Crystal  Space group  Case  Method  Remark  Density of states within about 0.2 eV of the Fermi energy [states/eV per atom]
Ge2Sb2S5  P-3m1  on the lattice of Ge2Ga2S5  LDA  doubtful  0.084